Calculated properties

DFT (r2SCAN) predicts that Zr3Sb (I-4, tetragonal) has an elongation of the Wulff shape of 1, a flatness of the equilibrium crystal habit of 1, a fractional area of the dominant set of symmetry-equivalent faces on the Wulff polyhedron of 27 %, a weighted surface energy γ̄ (Wulff shape) of 1.56 J m⁻², a nanoparticle formation energy (size 5 nm) of -0.297 eV/atom and an equilibrium morphology sphericity of 0.97.
r2SCAN+rVV10 predicts that Cu5Sn2Te7 (C2, monoclinic) has an elongation of the Wulff shape of 1.03, a flatness of the equilibrium crystal habit of 1, a fractional area of the dominant set of symmetry-equivalent faces on the Wulff polyhedron of 24 %, a weighted surface energy γ̄ (Wulff shape) of 0.53 J m⁻², a nanoparticle formation energy (size 5 nm) of -0.044 eV/atom and an equilibrium morphology sphericity of 0.95.
r2SCAN+rVV10 gives HfGeO4 (I41/a) an elongation of the Wulff shape of 1, a flatness of the equilibrium crystal habit of 1.25, a fractional area of the dominant set of symmetry-equivalent faces on the Wulff polyhedron of 21 %, a weighted surface energy γ̄ (Wulff shape) of 1.79 J m⁻², a nanoparticle formation energy (size 5 nm) of -2.759 eV/atom and an equilibrium morphology sphericity of 0.947.
DFT (r2SCAN) gives Zn2ScSbO6 (R3, rhombohedral) an elongation of the Wulff shape of 1.